[r2SCAN+rVV10] bare m-HfO2(-111) surface, surface Hf atom (bonded to 6 O, and to N of the adsorbate; 0.9 Å below the adsorbate-free surface's top heavy atom; one of 3 alike) beside the adsorbed product of the step Zr(NMe2)4 → Zr(NMe2)3* + NMe2*, surface coverage 0.76 nm⁻² (remark: the product may have lower forms): minimum Hf–O bond length = 2.03 angstrom, max. Hf-O bond distance = 2.36 angstrom, d(Hf–N_ads) = 2.31 angstrom